formula & system & theory & remark & SAM packing density with the lowest energy per adsorbate (2.04 vs 2.44 vs 3.05) [molecules/nm²] \\
\hline
4H-polytype SiC(0001) with every topmost Si atom bearing one OH & ordered monolayer of the aminosilane C15H35NOSi (O-H* + R-SiMe2(NMe2) → O-SiMe2R* + HNMe2, R = 11-hydroxyundecyl) & optB88-vdW on rev-vdW-DF2 geometries & this kind of calculation missed its lab check; on the hexagonally stacked one of this polytype's two terraces; at one density or more, the reference surface relaxed to a lower form & 2.04 \\